Calculated properties

WSe3 (P-421m) by PBE+D3(BJ) -> lowest optical-branch frequency at the BZ center (negative for an imaginary mode) -53.24 1/cm
fluorite-type CoSi2 (Fm-3m) by PBE -> lowest optical-branch frequency at the BZ center (negative for an imaginary mode) 325.7 1/cm
hcp Fe (P6_3/mmc, No. 194), uniaxial [11-20] strain of -1.5% by EAM (force field) -> lowest optical-branch frequency at the BZ center (negative for an imaginary mode) 77.77 1/cm
NiSi (Pmmn, No. 59), uniaxial ε_[010] = +2.4%, ε⊥ = 0 by PBEsol -> lowest optical-branch frequency at the BZ center (negative for an imaginary mode) 168.7 1/cm
ordered Sc0.25In0.25Al0.5N (P3m1, No. 156) by r2SCAN -> lowest optical-branch frequency at the BZ center (negative for an imaginary mode) 77.08 1/cm, direction-averaged optical dielectric constant 5.427, n_avg (long-wavelength limit, mean over directions) 2.330
InN3ScY (P3m1, No. 156) by PET-OMAD-S (machine-learned potential) -> lowest optical-branch frequency at the BZ center (negative for an imaginary mode) 107.1 1/cm
ordered In0.5Al0.5P0.5Sb0.5 (Pmm2, No. 25), uniaxial [001] strain of +2.4% by PET-OMat-S (machine-learned potential) -> lowest optical-branch frequency at the BZ center (negative for an imaginary mode) 65.69 1/cm
Al4Sr (I4/mmm, No. 139), biaxially strained by +0.8% in the (100) plane by LDA -> lowest optical-branch frequency at the BZ center (negative for an imaginary mode) 58.53 1/cm
wurtzite HgTe by PBE -> lowest optical-branch frequency at the BZ center (negative for an imaginary mode) 18.23 1/cm
BiCu2GeP (P4mm, No. 99) by PET-MAD-S 1.6 (machine-learned potential) -> lowest optical-branch frequency at the BZ center (negative for an imaginary mode) -27.32 1/cm
NaPd10Y (P6/mmm, No. 191) by SevenNet-l3i5 (machine-learned potential) -> lowest optical-branch frequency at the BZ center (negative for an imaginary mode) -28.21 1/cm
ordered RuGe0.5Si0.5 (P2_1, No. 4) by r2SCAN -> lowest optical-branch frequency at the BZ center (negative for an imaginary mode) 138.9 1/cm
OZn (P6_3mc, No. 186) by PBEsol -> lowest optical-branch frequency at the BZ center (negative for an imaginary mode) 72.53 1/cm
NbSi2Zr (Pmmm, No. 47), at 7.5 GPa by PBEsol -> lowest optical-branch frequency at the BZ center (negative for an imaginary mode) 64.63 1/cm
ordered Ge0.875Si0.125 (Pmm2, No. 25), biaxially strained by -1.5% in the (100) plane by LDA -> lowest optical-branch frequency at the BZ center (negative for an imaginary mode) 74.70 1/cm
Ba2FeNbO6 (Fm-3m, No. 225) by PBEsol -> lowest optical-branch frequency at the BZ center (negative for an imaginary mode) 120.3 1/cm
O2Ti (Fd-3m, No. 227), biaxially strained by +2.25% in the (001) plane by LDA -> lowest optical-branch frequency at the BZ center (negative for an imaginary mode) 54.53 1/cm, direction-averaged optical dielectric constant 3.263, n_avg (long-wavelength limit, mean over directions) 1.806, signed birefringence (nε − nω) -0.056 [experiment: unstrained O2Ti (phase not stated): refractive index 2.586; unstrained O2Ti (rutile, P42/mnm): electronic permittivity 7 (single crystal, direction not clearly stated), size of the birefringence 0.29 (at 589 nm)]
tetragonal rutile O2V by r2SCAN -> lowest optical-branch frequency at the BZ center (negative for an imaginary mode) -292.9 1/cm
ordered Mg0.5Zn0.5O (P-4m2, No. 115), biaxially strained by +1% in the (001) plane by PET-MAD-S 1.6 (machine-learned potential) -> lowest optical-branch frequency at the BZ center (negative for an imaginary mode) 193.8 1/cm
EuGe2-type CaSi2, biaxially strained by -2.25% in the (11-20) plane by MACE-MPA-0 (machine-learned potential) -> lowest optical-branch frequency at the BZ center (negative for an imaginary mode) 180.6 1/cm
NiPdSn2 (Pmc2_1, No. 26) by PET-OMat-S (machine-learned potential) -> lowest optical-branch frequency at the BZ center (negative for an imaginary mode) 74.23 1/cm
IrRhNiAl3 (P4mm) by PET-OMat-S (machine-learned potential) -> lowest optical-branch frequency at the BZ center (negative for an imaginary mode) 99.31 1/cm
NiTe2Zn (R3m, No. 160) by SevenNet-0 (machine-learned potential) -> lowest optical-branch frequency at the BZ center (negative for an imaginary mode) 34.98 1/cm
O3PdSr2 (Immm, No. 71), uniaxial [001] strain of -1% by PBEsol -> lowest optical-branch frequency at the BZ center (negative for an imaginary mode) -122.5 1/cm